First-principles data

| Crystal | Symmetry | System | Method | Remark | Fermi contact term for ⁶⁹Ga [MHz] | Axial hyperfine coupling constant b of ⁶⁹Ga (with A∥ = a + 2b) [MHz] |
|---|---|---|---|---|---|---|
| wurtzite GaN | P63mc | Fe on Ga's site next to a vacancy of N, charge 0, spin 2, about Cs symmetry, nucleus: Ga with 4 N at 1.95 Å, 3.22 Å from the atom with the most spin | PBEsol on HSE06 geometries | the isotropic part lacks core polarization | 14.6 | 1.35 |